Calculated properties

Ag1 Au1 Ca2 in Fm3̄m, Cu incorporated on the Au sublattice (Cu_Au), 1 in 8; r2SCAN meta-GGA; ΔE_sub: 1.71 eV